Computed values

compound & space group & system & functional & result \\
\hline
alpha-AgF$_{2}$ & - & free-standing 2D crystal, layer number N = 1 & r²SCAN+D3(BJ) & avg. NN distance r$_{NN}$ 2.085 Å; out-of-plane distance between the outermost atoms 1.829 Å; a-axis length 3.772 Å; lattice parameter b 5.934 Å \\
Ti2N2FBr & Pmm2 & sheet, 1 layer & PBE+D3(BJ) & avg. NN distance r$_{NN}$ 2.104 Å; out-of-plane distance between the outermost atoms 4.920 Å; a-axis length 3.184 Å; lattice parameter b 3.933 Å \\
(001) rutile-type F$_{2}$V surface & - & 4.9-Å-thick slab & GGA-PBE & avg. NN distance r$_{NN}$ 2.026 Å; z$_{max}$ − z$_{min}$ of the slab's atomic positions 3.055 Å; min. internuclear distance 2.016 Å \\
(100) β-NaFeO2-type GeN$_{2}$Zn surface & - & 13.8-Å-thick slab & GGA-PBE & avg. NN distance r$_{NN}$ 1.879 Å; z$_{max}$ − z$_{min}$ of the slab's atomic positions 12.21 Å; min. internuclear distance 1.767 Å \\
(0001) trigonal CO$_{2}$ surface & P3$_{1}$21, no. 152 & 7.7-Å-thick slab & GGA-PBEsol & avg. NN distance r$_{NN}$ 1.332 Å; z$_{max}$ − z$_{min}$ of the slab's atomic positions 7.593 Å; min. internuclear distance 1.184 Å \\
(010) monoclinic HfO$_{4}$Zr surface & Pc, no. 7 & 15.2-Å-thick slab & GGA-PBE & avg. NN distance r$_{NN}$ 2.072 Å; z$_{max}$ − z$_{min}$ of the slab's atomic positions 14.45 Å; min. internuclear distance 1.961 Å \\
(010) monoclinic InN$_{4}$Sc$_{3}$ surface & C2/m, no. 12 & 8.1-Å-thick slab & GGA-PBE & avg. NN distance r$_{NN}$ 2.152 Å; z$_{max}$ − z$_{min}$ of the slab's atomic positions 6.509 Å; min. internuclear distance 2.047 Å \\
(100) orthorhombic InNi$_{2}$Sb surface & Pmn2$_{1}$, no. 31 & 7.7-Å-thick slab & GGA-PBEsol & avg. NN distance r$_{NN}$ 2.525 Å; z$_{max}$ − z$_{min}$ of the slab's atomic positions 6.113 Å; min. internuclear distance 2.513 Å \\
(001) monoclinic NbO$_{4}$Y surface & P2/c, no. 13 & 10.5-Å-thick slab & GGA-PBEsol & avg. NN distance r$_{NN}$ 1.940 Å; z$_{max}$ − z$_{min}$ of the slab's atomic positions 9.873 Å; min. internuclear distance 1.831 Å \\
(100) orthorhombic Ag$_{2}$PdSn surface & Pmmn, no. 59 & 4.7-Å-thick slab & r²SCAN & avg. NN distance r$_{NN}$ 2.713 Å; z$_{max}$ − z$_{min}$ of the slab's atomic positions 2.619 Å; min. internuclear distance 2.642 Å \\
FeCo2Ni & P4/mmm & (110) surface, 3.5 Å film & GGA-PBEsol & avg. NN distance r$_{NN}$ 2.340 Å; z$_{max}$ − z$_{min}$ of the slab's atomic positions 1.917 Å; min. internuclear distance 2.284 Å \\
(111) cubic HfRh$_{3}$ surface & Pm$\bar{3}$m, no. 221 & 11.2-Å-thick slab & r²SCAN & avg. NN distance r$_{NN}$ 2.709 Å; z$_{max}$ − z$_{min}$ of the slab's atomic positions 8.936 Å; min. internuclear distance 2.670 Å \\
(11-20) HT-lithium cobalt oxide surface & - & 5.7 Å thin film & GGA-PBE & avg. NN distance r$_{NN}$ 1.885 Å; z$_{max}$ − z$_{min}$ of the slab's atomic positions 4.135 Å; min. internuclear distance 1.857 Å \\
(111) cubic CaSr$_{3}$ surface & Pm$\bar{3}$m, no. 221 & 13.6-Å-thick slab & GGA-PBE & avg. NN distance r$_{NN}$ 4.061 Å; z$_{max}$ − z$_{min}$ of the slab's atomic positions 10.10 Å; min. internuclear distance 4.030 Å \\
(11$\bar{2}$0) trigonal Mg$_{2}$S$_{3}$SeZn$_{2}$ surface & P3m1, no. 156 & 7.9-Å-thick slab & GGA-PBEsol & avg. NN distance r$_{NN}$ 2.332 Å; z$_{max}$ − z$_{min}$ of the slab's atomic positions 6.485 Å; min. internuclear distance 2.235 Å \\
(110) monoclinic MoSi$_{6}$W$_{2}$ surface & C2/m, no. 12 & 8.5-Å-thick slab & GGA-PBE & avg. NN distance r$_{NN}$ 2.527 Å; z$_{max}$ − z$_{min}$ of the slab's atomic positions 7.922 Å; min. internuclear distance 2.465 Å \\